According to r2SCAN+D4, ZrH4Si2O4 [P-4m2] has an E_form of -1.7 eV atom⁻¹.
At the GGA-PBE level, IrSi3P3 [Cm] shows an average volume per atom of 17 Å³/atom.
According to GGA-PBE, ErRh3B2 [P6/mmm] (remark: 4f moments left out) has a net magnetization of 0.0 μB/atom.
According to r2SCAN+rVV10, Rb4PbBr6 [R-3c] has a theoretical density of 4.15 g cm⁻³, a formation energy ΔE_cp relative to the most competing phases of -7 meV per atom and an E_coh per atom of 3.14 eV atom⁻¹.
According to r2SCAN with independent particles and HSE06's gap, at 589 nm, Ba3(AsO4)2 [R-3m] (gap: HSE06, wavelength: 589, thickness: 500) has a real part of the refractive index at 589 nm (provided the direct gap exceeds the photon energy) of 1.81 and a birefringence at 589 nm (if below the direct band gap) of 0.013.
According to HSE06, HgBO2 [C2/c] has a computed energy band gap of 3.5 eV.
At the r2SCAN+U level, NiAlCrO4 [Imma] shows an E_form of -2.4 eV atom⁻¹.
At the r²SCAN level, CrF3 [R-3c] shows an average volume per atom of 12 Å³/atom.
According to HSE06, LaPtSb [F-43m] has a computed energy band gap of 0.8 eV.
At the GGA-PBE level, NaReO4 [P6_422] shows an E_form of -1.9 eV atom⁻¹. Experimentally, NaReO4 (I41/a) has a formation enthalpy of -249.4 kcal/mol (298 K).
At the GW (G0W0 from r2SCAN) level, Li2ZrN2 [P-3m1] (start: r²SCAN) shows a computed energy band gap of 2.9 eV.
According to r²SCAN, Ti3Pt4As4 [P-43m] has a theoretical density of 9.76 g cm⁻³, a formation energy ΔE_cp relative to the most competing phases of 68 meV per atom and an E_coh per atom of 5.20 eV atom⁻¹.
At the r²SCAN level, MnCo3N [P4/mmm] shows a max. atomic moment of 3.00 μ_B, a magnetization of 1.84 T, a magnitude of the spin polarization at the Fermi level of 63 % and a lowest energy among non-FM spin configurations, referenced to FM of 105 meV per magnetic atom.
At the r2SCAN+rVV10 level, Tl2Pb2Sb2Te3 [P-3m1] (ISPIN = 1) shows a theoretical density of 8.01 g cm⁻³, an E_coh per atom of 2.97 eV atom⁻¹ and a N(E_F) of 0.05 per eV per atom.
According to GGA-PBE, Ca2La2S5 [C2/m] has a theoretical density of 3.39 g cm⁻³, a formation energy ΔE_cp relative to the most competing phases of 89 meV per atom and an E_coh per atom of 5.17 eV atom⁻¹.
According to r2SCANh, Cd4Ga3Al5S16 [I-4] has a computed E_g^dir of 3.74 eV, a theoretical density of 3.42 g cm⁻³ and a formation energy ΔE_cp relative to the most competing phases of 1 meV per atom.
According to r2SCAN+D4, C2N4Se2 [C2/m] has a theoretical density of 3.10 g cm⁻³ and a formation energy ΔE_cp relative to the most competing phases of 515 meV per atom.
According to r²SCAN, KNa2Mn3As3 [P4/nmm] has a net magnetization of 0.0 μB/atom.
According to GGA-PBE, NaBa4Sb3O12 [Im-3m] has a net magnetization of 0.0 μB/atom.
According to GGA-PBE, ReMn3 [Pm-3n] (no spin) has an average volume per atom of 12 Å³/atom.
At the r²SCAN level, HfIrSn [F-43m] shows a net magnetization of 0.0 μB/atom.
At the r²SCAN level, LaZnH [P4/mmm] shows a net magnetization of 0.0 μB/atom.
At the r²SCAN level, KCa9 [P4/mmm] shows an E_form of 0.0 eV atom⁻¹.
At the HSE06 level, Cs2Pa(O2)F5 [P1] shows a computed energy band gap of 4.1 eV.
According to GGA-PBE, RePt8Pb [P4/m] has an average volume per atom of 16 Å³/atom.
At the DD-r2SCANH level, γ-Be2(BO3)F shows a smallest vertical gap relative to the band gap E_g, both from DD-r2SCANH of 0.05 eV.
According to r2SCAN+rVV10, ReMn2H6 [Fm-3m] has an average volume per atom of 8 Å³/atom.
According to r2SCAN+rVV10, HgAu2SeS [P3_1] has a net magnetization of 0.0 μB/atom.
At the HSE06 level, NaCaAs [P-62m] shows a computed E_g^dir of 1.66 eV.
At the LDA level, SiPN3 [Cc] shows a theoretical density of 3.03 g cm⁻³.
According to r2SCAN+rVV10, YH2BO4 [Fdd2] has an average volume per atom of 8 Å³/atom.
According to r2SCAN+rVV10, NaGe2MoO6 [C2/c] has a net magnetization of 0.3 μB/atom.